{"formula": "nitrogen substituting for oxygen in amorphous InGaZnO₄ with a low density of 5.53 g/cm³", "case": "oxygen position formerly bound to one gallium (1.85 Å) and two zinc atoms (1.87, 1.97 Å)", "xc": "DFT-HSE06", "remark": "a learned potential made the glass; not checked against measurements, and a related check on crystals missed; one site in one model", "reaction energy for filling the oxygen vacancy with ½N₂ (charge state 0 → -1, Fermi level at the CBM, negative if favorable) [eV]": 1.01, "reaction energy for filling the oxygen vacancy with ½N₂ (charge state +2 → -1, Fermi level at the CBM, negative if favorable) [eV]": 1.47}
{"formula": "substitutional F at the O site in a-InGaZnO with In:Ga:Zn = 1:3:2", "case": "original O-site coordination: Ga, Zn and In at 1.84, 1.88 and 2.22 Å, respectively", "xc": "DFT-HSE06", "remark": "a learned potential made the glass; not checked against measurements; one site in one model", "reaction energy for filling the oxygen vacancy with ½F₂ (charge state 0 → +1, Fermi level at the CBM, negative if favorable) [eV]": -4.12, "reaction energy for filling the oxygen vacancy with ½F₂ (charge state +2 → +1, Fermi level at the CBM, negative if favorable) [eV]": -4.96}
{"formula": "fluorine substituting for oxygen in amorphous indium zinc oxide with In:Zn = 5:1", "case": "oxygen position formerly bound to one zinc (1.93 Å) and two indium atoms (2.10, 2.14 Å)", "xc": "DFT-HSE06", "remark": "a learned potential made the glass; not checked against measurements; one site in one model", "reaction energy for filling the oxygen vacancy with ½F₂ (charge state 0 → +1, Fermi level at the CBM, negative if favorable) [eV]": -5.39, "reaction energy for filling the oxygen vacancy with ½F₂ (charge state +2 → +1, Fermi level at the CBM, negative if favorable) [eV]": -3.94}
{"formula": "substitutional N at the O site in a-InGaZnO with In:Ga:Zn = 1:1:2", "case": "oxygen site, nearest neighbors in the defect-free cell: Ga 1.90 Å, Zn 2.08 Å, In 2.09 Å, Zn 2.25 Å", "xc": "DFT-HSE06", "remark": "a learned potential made the glass; not checked against measurements, and a related check on crystals missed; one site in one model", "reaction energy for filling the oxygen vacancy with ½N₂ (charge state 0 → -1, Fermi level at the CBM, negative if favorable) [eV]": 0.07, "reaction energy for filling the oxygen vacancy with ½N₂ (charge state +2 → -1, Fermi level at the CBM, negative if favorable) [eV]": -0.15}
{"formula": "F on O's site in amorphous In-Ga-Zn oxide (In:Ga:Zn = 5:1:3)", "case": "at an O site originally bonded to Ga at 1.92 Å, Zn at 2.14 Å, In at 2.26 Å, In at 2.28 Å", "xc": "DFT-r2SCAN", "remark": "a learned potential made the glass; not checked against measurements; one site in one model", "reaction energy for filling the oxygen vacancy with ½F₂ (charge state 0 → +1, Fermi level at the CBM, negative if favorable) [eV]": -5.27, "reaction energy for filling the oxygen vacancy with ½F₂ (charge state +2 → +1, Fermi level at the CBM, negative if favorable) [eV]": -4.53}
{"formula": "F on O's site in amorphous In-Ga-Zn oxide (In:Ga:Zn = 3:2:1)", "case": "at an O site originally bonded to Ga at 1.88 Å, Zn at 1.98 Å, In at 2.36 Å, In at 2.58 Å", "xc": "DFT-r2SCAN", "remark": "a learned potential made the glass; not checked against measurements; one site in one model", "reaction energy for filling the oxygen vacancy with ½F₂ (charge state 0 → +1, Fermi level at the CBM, negative if favorable) [eV]": -5.20, "reaction energy for filling the oxygen vacancy with ½F₂ (charge state +2 → +1, Fermi level at the CBM, negative if favorable) [eV]": -4.86}
{"formula": "substitutional N at the O site in a-InGaZnO with In:Ga:Zn = 3:1:2", "case": "at an O site with original In–O bond lengths of 2.07, 2.13 and 2.15 Å", "xc": "DD-PBE0", "remark": "a learned potential made the glass; not checked against measurements, and a related check on crystals missed; one site in one model", "reaction energy for filling the oxygen vacancy with ½N₂ (charge state 0 → -1, Fermi level at the CBM, negative if favorable) [eV]": 1.18, "reaction energy for filling the oxygen vacancy with ½N₂ (charge state +2 → -1, Fermi level at the CBM, negative if favorable) [eV]": 1.56}
{"formula": "substitutional Cl at the O site in a-InGaZnO with In:Ga:Zn = 10:1:1", "case": "O site with d(O–Ga) = 1.86 Å and d(O–In) = 2.18, 2.24, 2.28 Å in the defect-free cell", "xc": "HISS", "remark": "a learned potential made the glass; not checked against measurements; one site in one model; includes a lasting rearrangement of the glass", "reaction energy for filling the oxygen vacancy with ½Cl₂ (charge state 0 → +1, Fermi level at the CBM, negative if favorable) [eV]": -2.09, "reaction energy for filling the oxygen vacancy with ½Cl₂ (charge state +2 → +1, Fermi level at the CBM, negative if favorable) [eV]": -2.29}
{"formula": "substitutional N at the O site in a-InGaZnO with In:Ga:Zn = 5:1:6", "case": "originally four-coordinate O site, 1.97 Å to Zn, 2.05 Å to In, 2.12 Å to In, 2.33 Å to Zn", "xc": "DD-PBE0", "remark": "a learned potential made the glass; not checked against measurements, and a related check on crystals missed; one site in one model", "reaction energy for filling the oxygen vacancy with ½N₂ (charge state 0 → -1, Fermi level at the CBM, negative if favorable) [eV]": 0.73, "reaction energy for filling the oxygen vacancy with ½N₂ (charge state +2 → -1, Fermi level at the CBM, negative if favorable) [eV]": 0.32}
{"formula": "F on O's site in amorphous In-Ga oxide (In:Ga = 1:5)", "case": "at an O site originally bonded to Ga at 1.80 Å, Ga at 1.85 Å, Ga at 1.95 Å", "xc": "DFT-HSE06", "remark": "a learned potential made the glass; not checked against measurements; one site in one model", "reaction energy for filling the oxygen vacancy with ½F₂ (charge state 0 → +1, Fermi level at the CBM, negative if favorable) [eV]": -3.61, "reaction energy for filling the oxygen vacancy with ½F₂ (charge state +2 → +1, Fermi level at the CBM, negative if favorable) [eV]": -5.55}
{"formula": "nitrogen substituting for oxygen in amorphous gallium zinc oxide with Ga:Zn = 2:1", "case": "at the oxygen site bound to gallium at 1.83 and 1.94 Å and to zinc at 2.09 Å before defect formation", "xc": "DFT-r2SCAN", "remark": "a learned potential made the glass; not checked against measurements, and a related check on crystals missed; one site in one model", "reaction energy for filling the oxygen vacancy with ½N₂ (charge state 0 → -1, Fermi level at the CBM, negative if favorable) [eV]": -0.13, "reaction energy for filling the oxygen vacancy with ½N₂ (charge state +2 → -1, Fermi level at the CBM, negative if favorable) [eV]": -0.91}
{"formula": "fluorine substituting for oxygen in amorphous gallium zinc oxide with Ga:Zn = 1:1", "case": "at the oxygen site bound to gallium at 1.80 and 1.83 Å and to zinc at 1.95 Å before defect formation", "xc": "DFT-HSE06", "remark": "a learned potential made the glass; not checked against measurements; one site in one model", "reaction energy for filling the oxygen vacancy with ½F₂ (charge state 0 → +1, Fermi level at the CBM, negative if favorable) [eV]": -3.68, "reaction energy for filling the oxygen vacancy with ½F₂ (charge state +2 → +1, Fermi level at the CBM, negative if favorable) [eV]": -5.08}
{"formula": "fluorine substituting for oxygen in amorphous indium gallium oxide with In:Ga = 3:1", "case": "O site with d(O–Ga) = 1.91 Å and d(O–In) = 2.20, 2.21, 2.33 Å in the defect-free cell", "xc": "DD-PBE0", "remark": "a learned potential made the glass; not checked against measurements; one site in one model", "reaction energy for filling the oxygen vacancy with ½F₂ (charge state 0 → +1, Fermi level at the CBM, negative if favorable) [eV]": -4.45, "reaction energy for filling the oxygen vacancy with ½F₂ (charge state +2 → +1, Fermi level at the CBM, negative if favorable) [eV]": -4.12}
{"formula": "fluorine substituting for oxygen in amorphous indium gallium oxide with In:Ga = 1:1", "case": "O site whose first coordination shell was Ga at 1.89, 1.92 and 2.20 Å plus In at 2.16 Å", "xc": "HSE06 (relaxed in HSE06)", "remark": "a learned potential made the glass; not checked against measurements; one site in one model", "reaction energy for filling the oxygen vacancy with ½F₂ (charge state 0 → +1, Fermi level at the CBM, negative if favorable) [eV]": -4.17, "reaction energy for filling the oxygen vacancy with ½F₂ (charge state +2 → +1, Fermi level at the CBM, negative if favorable) [eV]": -4.02}
{"formula": "nitrogen substituting for oxygen in amorphous indium gallium oxide with In:Ga = 2:1", "case": "4-fold O site, pre-defect distances 1.87/1.89 Å to Ga and 2.41/2.47 Å to In", "xc": "DD-PBE0", "remark": "a learned potential made the glass; not checked against measurements, and a related check on crystals missed; one site in one model", "reaction energy for filling the oxygen vacancy with ½N₂ (charge state 0 → -1, Fermi level at the CBM, negative if favorable) [eV]": -1.28, "reaction energy for filling the oxygen vacancy with ½N₂ (charge state +2 → -1, Fermi level at the CBM, negative if favorable) [eV]": -1.36}
{"formula": "N on O's site in amorphous In-Zn oxide (In:Zn = 2:1)", "case": "at an O site originally bonded to In at 2.04 Å, In at 2.05 Å, In at 2.11 Å", "xc": "DFT-r2SCAN", "remark": "a learned potential made the glass; not checked against measurements, and a related check on crystals missed; one site in one model", "reaction energy for filling the oxygen vacancy with ½N₂ (charge state 0 → -1, Fermi level at the CBM, negative if favorable) [eV]": 1.84, "reaction energy for filling the oxygen vacancy with ½N₂ (charge state +2 → -1, Fermi level at the CBM, negative if favorable) [eV]": 2.39}
{"formula": "substitutional Cl at the O site in a-InGaZnO with In:Ga:Zn = 2:1:2", "case": "original O-site coordination: Ga, Zn and In at 1.80, 1.96 and 2.10 Å, respectively", "xc": "DFT-r2SCAN", "remark": "a learned potential made the glass; not checked against measurements; one site in one model", "reaction energy for filling the oxygen vacancy with ½Cl₂ (charge state 0 → +1, Fermi level at the CBM, negative if favorable) [eV]": -1.85, "reaction energy for filling the oxygen vacancy with ½Cl₂ (charge state +2 → +1, Fermi level at the CBM, negative if favorable) [eV]": -1.79}
{"formula": "F on O's site in amorphous In-Ga oxide (In:Ga = 1:2)", "case": "at an O site originally bonded to Ga at 1.81 Å, Ga at 1.86 Å, In at 2.06 Å", "xc": "DFT-r2SCAN", "remark": "a learned potential made the glass; not checked against measurements; one site in one model", "reaction energy for filling the oxygen vacancy with ½F₂ (charge state 0 → +1, Fermi level at the CBM, negative if favorable) [eV]": -4.13, "reaction energy for filling the oxygen vacancy with ½F₂ (charge state +2 → +1, Fermi level at the CBM, negative if favorable) [eV]": -4.71}
{"formula": "chlorine substituting for oxygen in amorphous indium zinc oxide with In:Zn = 1:1", "case": "at the oxygen site with four indium nearest neighbours at 2.08, 2.09, 2.26 and 2.33 Å prior to defect formation", "xc": "DD-PBE0", "remark": "a learned potential made the glass; not checked against measurements; one site in one model; includes a lasting rearrangement of the glass", "reaction energy for filling the oxygen vacancy with ½Cl₂ (charge state +2 → +1, Fermi level at the CBM, negative if favorable) [eV]": -1.22}
{"formula": "substitutional N at the O site in a-InGaZnO with In:Ga:Zn = 2:1:1", "case": "average over sites", "xc": "DD-PBE0", "remark": "a learned potential made the glass; not checked against measurements, and a related check on crystals missed", "reaction energy for filling the oxygen vacancy with ½N₂ (charge state 0 → -1, Fermi level at the CBM, negative if favorable) [eV]": 0.08, "reaction energy for filling the oxygen vacancy with ½N₂ (charge state +2 → -1, Fermi level at the CBM, negative if favorable) [eV]": -0.73}
{"formula": "substitutional N at the O site in a-InGaZnO with In:Ga:Zn = 4:1:1", "case": "O site with d(O–Ga) = 1.98 Å and d(O–In) = 2.11, 2.23, 2.43 Å in the defect-free cell", "xc": "DFT-HSE06", "remark": "a learned potential made the glass; not checked against measurements, and a related check on crystals missed; one site in one model", "reaction energy for filling the oxygen vacancy with ½N₂ (charge state +2 → -1, Fermi level at the CBM, negative if favorable) [eV]": 1.46}
{"formula": "substitutional F at the O site in a-InGaZnO with In:Ga:Zn = 1:1:4", "case": "4-fold O site, pre-defect distances 1.84/1.88 Å to Ga and 2.02/2.25 Å to Zn", "xc": "HSE06 (relaxed in HSE06)", "remark": "a learned potential made the glass; not checked against measurements; one site in one model; includes a lasting rearrangement of the glass", "reaction energy for filling the oxygen vacancy with ½F₂ (charge state 0 → +1, Fermi level at the CBM, negative if favorable) [eV]": -4.38, "reaction energy for filling the oxygen vacancy with ½F₂ (charge state +2 → +1, Fermi level at the CBM, negative if favorable) [eV]": -4.69}
{"formula": "chlorine substituting for oxygen in amorphous gallium zinc oxide with Ga:Zn = 5:1", "case": "at an O site with original Ga–O bond lengths of 1.87, 1.93 and 1.95 Å", "xc": "HISS", "remark": "a learned potential made the glass; not checked against measurements; one site in one model; includes a lasting rearrangement of the glass", "reaction energy for filling the oxygen vacancy with ½Cl₂ (charge state 0 → +1, Fermi level at the CBM, negative if favorable) [eV]": -0.65, "reaction energy for filling the oxygen vacancy with ½Cl₂ (charge state +2 → +1, Fermi level at the CBM, negative if favorable) [eV]": -2.13}
{"formula": "N on O's site in amorphous In-Zn oxide (In:Zn = 1:5)", "case": "at an O site originally bonded to Zn at 1.94 Å, Zn at 1.94 Å, Zn at 2.03 Å, Zn at 2.14 Å", "xc": "HSE06 (relaxed in HSE06)", "remark": "a learned potential made the glass; not checked against measurements, and a related check on crystals missed; one site in one model", "reaction energy for filling the oxygen vacancy with ½N₂ (charge state 0 → -1, Fermi level at the CBM, negative if favorable) [eV]": 1.23, "reaction energy for filling the oxygen vacancy with ½N₂ (charge state +2 → -1, Fermi level at the CBM, negative if favorable) [eV]": 1.91}
{"formula": "substitutional N at the O site in a-InGaZnO with In:Ga:Zn = 2:1:3", "case": "on the O site with neighbors In (2.05 Å), Zn (2.16 Å), In (2.28 Å) and In (2.29 Å) in the pristine host", "xc": "DFT-r2SCAN", "remark": "a learned potential made the glass; not checked against measurements, and a related check on crystals missed; one site in one model", "reaction energy for filling the oxygen vacancy with ½N₂ (charge state 0 → -1, Fermi level at the CBM, negative if favorable) [eV]": 1.27, "reaction energy for filling the oxygen vacancy with ½N₂ (charge state +2 → -1, Fermi level at the CBM, negative if favorable) [eV]": 2.23}
{"formula": "nitrogen substituting for oxygen in amorphous indium zinc oxide with In:Zn = 1:2", "case": "4-fold O site, pre-defect distances 1.96/2.03 Å to Zn and 2.06/2.46 Å to In", "xc": "HISS", "remark": "a learned potential made the glass; not checked against measurements, and a related check on crystals missed; one site in one model", "reaction energy for filling the oxygen vacancy with ½N₂ (charge state 0 → -1, Fermi level at the CBM, negative if favorable) [eV]": 0.95, "reaction energy for filling the oxygen vacancy with ½N₂ (charge state +2 → -1, Fermi level at the CBM, negative if favorable) [eV]": -1.63}
{"formula": "substitutional F at the O site in a-InGaZnO with In:Ga:Zn = 1:3:6", "case": "O site with d(O–Ga) = 1.93 Å and d(O–Zn) = 1.96, 1.99, 2.05 Å in the defect-free cell", "xc": "DD-PBE0", "remark": "a learned potential made the glass; not checked against measurements; one site in one model", "reaction energy for filling the oxygen vacancy with ½F₂ (charge state 0 → +1, Fermi level at the CBM, negative if favorable) [eV]": -4.07, "reaction energy for filling the oxygen vacancy with ½F₂ (charge state +2 → +1, Fermi level at the CBM, negative if favorable) [eV]": -4.73}
{"formula": "substitutional F at the O site in a-InGaZnO with In:Ga:Zn = 3:1:1", "case": "at an O site with original In–O bond lengths of 2.03, 2.06 and 2.09 Å", "xc": "DFT-HSE06", "remark": "a learned potential made the glass; not checked against measurements; one site in one model", "reaction energy for filling the oxygen vacancy with ½F₂ (charge state 0 → +1, Fermi level at the CBM, negative if favorable) [eV]": -4.56, "reaction energy for filling the oxygen vacancy with ½F₂ (charge state +2 → +1, Fermi level at the CBM, negative if favorable) [eV]": -4.34}
{"formula": "substitutional Cl at the O site in a-InGaZnO with In:Ga:Zn = 1:4:1", "case": "original O-site coordination: Ga, Zn and In at 1.91, 1.92 and 2.44 Å, respectively", "xc": "HISS", "remark": "a learned potential made the glass; not checked against measurements; one site in one model", "reaction energy for filling the oxygen vacancy with ½Cl₂ (charge state 0 → +1, Fermi level at the CBM, negative if favorable) [eV]": -2.54, "reaction energy for filling the oxygen vacancy with ½Cl₂ (charge state +2 → +1, Fermi level at the CBM, negative if favorable) [eV]": -2.80}
{"formula": "substitutional F at the O site in a-InGaZnO with In:Ga:Zn = 4:2:3", "case": "O position, pre-defect bond distances (Å): 1.88 (Ga), 2.05 (Zn), 2.06 (Zn), 2.41 (In)", "xc": "DFT-HSE06", "remark": "a learned potential made the glass; not checked against measurements; one site in one model", "reaction energy for filling the oxygen vacancy with ½F₂ (charge state 0 → +1, Fermi level at the CBM, negative if favorable) [eV]": -4.38, "reaction energy for filling the oxygen vacancy with ½F₂ (charge state +2 → +1, Fermi level at the CBM, negative if favorable) [eV]": -4.82}
{"formula": "fluorine substituting for oxygen in amorphous gallium zinc oxide with Ga:Zn = 1:5", "case": "O site with d(O–Ga) = 1.84 Å and d(O–Zn) = 1.96, 2.06, 2.15 Å in the defect-free cell", "xc": "HISS", "remark": "a learned potential made the glass; not checked against measurements; one site in one model", "reaction energy for filling the oxygen vacancy with ½F₂ (charge state 0 → +1, Fermi level at the CBM, negative if favorable) [eV]": -3.84, "reaction energy for filling the oxygen vacancy with ½F₂ (charge state +2 → +1, Fermi level at the CBM, negative if favorable) [eV]": -6.25}
{"formula": "substitutional F at the O site in a-InGaZnO with In:Ga:Zn = 2:3:1", "case": "4-fold O site, pre-defect distances 1.95/2.12 Å to Ga and 2.13/2.30 Å to In", "xc": "HSE06 (relaxed in HSE06)", "remark": "a learned potential made the glass; not checked against measurements; one site in one model", "reaction energy for filling the oxygen vacancy with ½F₂ (charge state 0 → +1, Fermi level at the CBM, negative if favorable) [eV]": -4.49, "reaction energy for filling the oxygen vacancy with ½F₂ (charge state +2 → +1, Fermi level at the CBM, negative if favorable) [eV]": -4.90}